First-principles data

the reaction CH3CH2I* → CH3CHI* + H* on Mo(110) precovered with 2.3 (Cp) per nm² (1.75 nm² cell) was studied in harmonic transition-state theory on RPBE//rev-vdW-DF2 (remark: any barrier to entering the layer is left out; only an estimate, as no saddle converged; may be too fast, as any rise to the separated fragments isn't counted; a reactant or product has no intact minimum; further bonds break past the saddle), where its log10 of the reactive sticking coefficient at 300 °C, neglecting site blocking by the layer equals -8.9.
Within harmonic transition-state theory on optB88-vdW//rev-vdW-DF2, the reaction Ru(cymene)(tmm)* → Ru(cyclo[C(CH(CH3)2)CHCHC(CH2)CHCH])(tmm)* + H* on Ru(0001) precovered with 7.5 O per nm² (1.59 nm² cell, cymene: p-cymene, tmm: trimethylenemethane) (remark: the same calculation in rev-vdW-DF2 missed its lab check on clean surfaces' barriers; the barrier may be too high, as the path starts above the reactants' lowest state; any barrier to entering the layer is left out; may be too fast, as any rise to the separated fragments isn't counted) is found to have a log10 of the reactive sticking coefficient at 300 °C, neglecting site blocking by the layer of 0.0.
Within harmonic transition-state theory on r2SCAN+rVV10//rev-vdW-DF2, the surface reaction Al(CH3)3(a) → Al(CH3)2(a) + CH3(a) on Al-terminated θ-CuAl2(001) in the presence of preadsorbed I (6.8 atoms nm⁻²) (A = 1.46 nm²) (remark: the same calculation in rev-vdW-DF2 missed its lab check on clean surfaces' barriers; the surface itself rearranges; the layer rearranges into a higher form than its reference, and a lower one may exist; any barrier to entering the layer is left out; only an estimate, as no saddle converged) is found to have a log10 of the reactive sticking coefficient at 300 °C, neglecting site blocking by the layer of -9.4.
the decomposition of CH3CH2OH* into CH3CH2O* and H* over Rh(111) with MeCp preadsorbed at 1.9 × 10¹⁴ cm⁻² (A = 1.57 nm²) was studied in harmonic transition-state theory on r2SCAN+rVV10//rev-vdW-DF2 (remark: the same calculation in rev-vdW-DF2 missed its lab check on clean surfaces' barriers; any barrier to entering the layer is left out; the slab's lower magnetic state isn't used), where its log10 of the reactive sticking coefficient at 300 °C, neglecting site blocking by the layer equals -1.3.
Within harmonic transition-state theory on rev-vdW-DF2, H2O2* → OOH* + H* on Ir(111) precovered with 2.9 CH2CHCH2/nm² (A = 1.03 nm²) (remark: this method missed its lab check on clean surfaces' barriers; any barrier to entering the layer is left out) is found to have a log10 of the reactive sticking coefficient at 300 °C, neglecting site blocking by the layer of -1.2.